First-principles data

According to r2SCAN, Al2Ir2FeCrTi2 (P-4m2) has an average partial charge on titanium by Bader partitioning of 1.43 e, an average partial charge on chromium by Bader partitioning of 0.27 e, an average partial charge on iron by Bader partitioning of -0.55 e, an average partial charge on iridium by Bader partitioning of -3.12 e and an average partial charge on aluminum by Bader partitioning of 1.83 e.
At the r2SCAN+rVV10 level, Sn3Cs2Cl8 (C2/m) shows an average partial charge on cesium by Bader partitioning of 0.88 e, an average partial charge on tin by Bader partitioning of 1.31 e and an average partial charge on chlorine by Bader partitioning of -0.71 e.
According to r2SCAN, Ru5NbSc2Si2 (P4/mbm) has an average partial charge on scandium by Bader partitioning of 1.65 e, an average partial charge on niobium by Bader partitioning of 1.22 e, an average partial charge on ruthenium by Bader partitioning of -1.16 e and an average partial charge on silicon by Bader partitioning of 0.65 e.
At the r2SCAN+rVV10 level, CdC6O4Cl2·3H2O (C2/c) shows an average partial charge on cadmium by Bader partitioning of 1.43 e, an average partial charge on hydrogen by Bader partitioning of 0.64 e, an average partial charge on carbon by Bader partitioning of 0.63 e, an average partial charge on oxygen by Bader partitioning of -1.22 e and an average partial charge on chlorine by Bader partitioning of -0.22 e.
At the r2SCAN level, K2Pd(CO3)2 (C2/m) shows an average partial charge on potassium by Bader partitioning of 0.88 e, an average partial charge on palladium by Bader partitioning of 0.94 e, an average partial charge on carbon by Bader partitioning of 2.33 e and an average partial charge on oxygen by Bader partitioning of -1.23 e.
At the r2SCAN level, AlPd4NiP (P4/mmm) shows an average partial charge on nickel by Bader partitioning of -0.07 e, an average partial charge on palladium by Bader partitioning of -0.45 e, an average partial charge on aluminum by Bader partitioning of 1.88 e and an average partial charge on phosphorus by Bader partitioning of -0.02 e.
At the r2SCAN level, Al2Ga2MgSr (P-3m1) shows an average partial charge on strontium by Bader partitioning of 1.32 e, an average partial charge on magnesium by Bader partitioning of 1.52 e, an average partial charge on gallium by Bader partitioning of -1.80 e and an average partial charge on aluminum by Bader partitioning of 0.38 e.
According to r2SCAN, Zn2Sr2O2SeS (P3m1) has an average partial charge on strontium by Bader partitioning of 1.57 e, an average partial charge on zinc by Bader partitioning of 0.98 e, an average partial charge on oxygen by Bader partitioning of -1.42 e, an average partial charge on selenium by Bader partitioning of -1.08 e and an average partial charge on sulfur by Bader partitioning of -1.18 e.
According to r2SCAN, Ga2InTi3 (P4/mmm) has an average partial charge on titanium by Bader partitioning of 0.92 e, an average partial charge on indium by Bader partitioning of -0.77 e and an average partial charge on gallium by Bader partitioning of -1.00 e.
According to r2SCAN+rVV10, BaSn3Sb2 (C2/m) has an average partial charge on barium by Bader partitioning of 1.28 e, an average partial charge on tin by Bader partitioning of 0.11 e and an average partial charge on antimony by Bader partitioning of -0.80 e.
At the r2SCAN level, TlAgSnF6 (P312) shows an average partial charge on thallium by Bader partitioning of 0.94 e, an average partial charge on silver by Bader partitioning of 0.80 e, an average partial charge on tin by Bader partitioning of 2.82 e and an average partial charge on fluorine by Bader partitioning of -0.76 e.
At the r2SCAN+rVV10 level, BiCa2Sb (R3m) shows an average partial charge on calcium by Bader partitioning of 1.39 e, an average partial charge on bismuth by Bader partitioning of -1.26 e and an average partial charge on antimony by Bader partitioning of -1.51 e.
According to r2SCAN, IrRu3Ti4 (Pmmm) has an average partial charge on titanium by Bader partitioning of 1.48 e, an average partial charge on ruthenium by Bader partitioning of -1.37 e and an average partial charge on iridium by Bader partitioning of -1.78 e.
At the r2SCAN+U+rVV10 level, PdCu2KBr8 (P-1) shows an average partial charge on potassium by Bader partitioning of 0.88 e, an average partial charge on copper by Bader partitioning of 0.71 e, an average partial charge on palladium by Bader partitioning of 0.63 e and an average partial charge on bromine by Bader partitioning of -0.37 e.
At the r2SCAN+U level, MoVSc2O6 (R3) shows an average partial charge on scandium by Bader partitioning of 2.09 e, an average partial charge on vanadium by Bader partitioning of 1.95 e, an average partial charge on molybdenum by Bader partitioning of 1.94 e and an average partial charge on oxygen by Bader partitioning of -1.35 e.
At the r2SCAN level, AuLaSrSi3 (Fmmm) shows an average partial charge on strontium by Bader partitioning of 1.37 e, an average partial charge on lanthanum by Bader partitioning of 1.55 e, an average partial charge on gold by Bader partitioning of -1.47 e and an average partial charge on silicon by Bader partitioning of -0.48 e.